Simulation summary

a free-standing (111) film of 5 cation layers cut from polar orthorhombic (Pca21) ZrO2 (polar axis c, with 1 × (F⁻ added on the positive face and H⁺ added on the negative face) per 46 Å² cell) was studied in r2SCAN+rVV10 (remark: not checked against measurements), where its effective coordination number in cation layer 1 (counted from the polarization's positive face) equals 5.8, its effective coordination number in cation layer 2 (counted from the polarization's positive face) equals 6.7, its effective coordination number in cation layer 3 (counted from the polarization's positive face) equals 6.8, its effective coordination number in cation layer 4 (counted from the polarization's positive face) equals 6.7 and its effective coordination number in cation layer 5 (counted from the polarization's positive face) equals 5.8.

Within LDA, Er-doped polar orthorhombic Hf0.5Zr0.5O2 (Pca2₁) with Er on 12.5% of cation sites and charge-compensating vacancies on 3.12% of O sites (zero external stress, one Hf14Zr14Er4O62 SQS supercell, one domain, index 1 for the long axis and 3 for the polar axis, pointing along P relative to fluorite) (remark: not checked against measurements; functionals disagree widely) is found to have a piezoelectric constant e33 of -0.76 C/m².

Within rev-vdW-DF2//r2SCAN+rVV10, the reaction SbH3(g) → SbH2* + H* (dissociative adsorption) at two neighbouring rebonded atoms at a step's foot (bare Si and bare Si) on clean Si(001)-2×1 with rebonded SB steps (4.73 nm² cell) (remark: not checked against measurements; a structure isn't fully relaxed; its electronic state is in doubt; the steps were kept buckled, though a level form with spins is lower in some methods) is found to have a reaction energy (from the separated reactants to the product) of -2.52 eV.

Within transition-state theory on HSE06-D3(BJ)//r2SCAN+rVV10, the reaction [C2H3O2]* + Hf(NMe2)4 → NMe2* + [C2H3O2]Hf(NMe2)3 (Hf(NMe2)4 = tetrakis(dimethylamido)hafnium) at a full inhibitor layer of acetic acid (bound by AcOH + OH* → C2H3O2* + H2O; 3.4 per nm²) on amorphous SiO2 with 4.1 OH per nm² (1.45 nm² cell, gas at 10 Pa) (remark: not checked against measurements; from a constrained structure, not a true saddle; one patch of a glass that a learned potential made; the slab has a lower form; with estimated vibrations) is found to have a log10 of the net rate per site in s⁻¹, ignoring competing reactions (150 °C) of 2.4, a log10 of the net rate per site in s⁻¹, ignoring competing reactions (250 °C) of 0.9 and a log10 of the net rate per site in s⁻¹, ignoring competing reactions (350 °C) of -0.1.

Within HSE06 on r2SCAN geometries, an O atom (bonded to 1 In and 2 Ga; 3.26 Å from the defect) at interstitial H (charge +1; as a hydroxyl; nearest metals Ga at 2.6 Å, In at 2.8 Å, Ga at 2.9 Å, Zn at 3.0 Å and Zn at 3.4 Å) in low-density amorphous InGaZnO4 (4.75 g/cm³) (remark: such values missed their lab check; a learned potential made the glass) is found to have a quadrupole coupling C_Q of ¹⁷O of -5.61 MHz.

Within DD-PBE0 on HSE06 geometries, Ge_Hf in ordered Hf0.5Zr0.5O2 in Pc, #7 (polar orthorhombic phase, Hf and Zr in alternate (001) planes, charge -1, spin 1/2, about C1 symmetry, nucleus: Ge with 3 O at 1.85 to 1.93 Å, part of the defect and with the most spin) (remark: this charge is never the stable one; the sign means little, as η is near 1) is found to have a quadrupole coupling eQVzz/h of ⁷³Ge of -28.0 MHz.

Within B3LYP-D4/C-PCM, the second transition state in the aqueous cleavage of the Si-H bond of SiH(SiH3)2-H (a cluster model of silicon) by two HF (3 further explicit waters, etchant at 1 mol/L, its parts already together, associative path; at this point: Si-H breaks and H transfer) is found to have a Si-H distance (bond to the leaving group) of 1.748 Å and a magnitude of the imaginary frequency of 864 cm-1.

Within RPBE, a 3-atom Bi cluster on Mo(110) (lowest form found, unreacted with the surface) (remark: the same calculation in r2SCAN+rVV10 missed its lab check) is found to have a binding energy per atom against isolated adatoms (positive if bound) of -0.12 eV, an energy to detach one atom as an isolated adatom of -0.23 eV and a binding energy per atom against free atoms (positive if bound) of 3.62 eV.

surface-bound RuO4 on aluminum-terminated RuAl(100) was studied in rev-vdW-DF2 (remark: this method missed its lab check; the surface itself rearranges), where its adsorption energy (negative if bound) equals -7.87 eV and its formation energy (against Ru(s), H2O(g) and H2(g)) equals -1.47 eV.

Within rev-vdW-DF2, HI on O-precovered Ru(0001) (11.8 O/nm²) (A = 1.02 nm²) is found to have a net Bader charge on the adsorbate of 0.28 e, a work function change on adsorption of -0.79 eV and a highest harmonic wavenumber of the adsorbate of 2027 cm-1.

The (10-10) face of tantalum disilicide (TaSi2) in P6422, #181 (outer planes as cut: Si/Si2/Ta/Si2 at depths of 0.0/0.7/1.3/2.0 Å) was studied in rev-vdW-DF2 (remark: not checked against measurements), where its surface energy (at mid-range chemical potentials) equals 2.33 J/m², its surface energy (Si-poor limit) equals 2.47 J/m² and its surface energy (Si-rich limit) equals 2.19 J/m².

The initial uptake of bis(ethylcyclopentadienyl)ruthenium after the inhibitor acetic acid (100 Pa; a layer with a one-molecule gap in each cell wherever it stays) on bare Ru(0001) as against amorphous TiO2 with 4.1 × 10¹⁴ OH/cm² (10 Pa precursor partial pressure) was studied in transition-state theory on optB88-vdW//r2SCAN+rVV10 (no better than guessing on published processes) (remark: r2SCAN+rVV10 missed its lab check on sticking probabilities; first steps on ideal surfaces, not a film's selectivity; one patch of a glass that a learned potential made; the limits are for a further step that takes 1 s or no time; this approach missed its lab check on selectivity; uptake on Ru(0001) is rough; uptake on TiO2 is rough), where its lower limit of log10 of the uptake rate on Ru(0001) over that on TiO2 (150 °C) equals -9.2 and its upper limit of log10 of the uptake rate on Ru(0001) over that on TiO2 (150 °C) equals 5.9.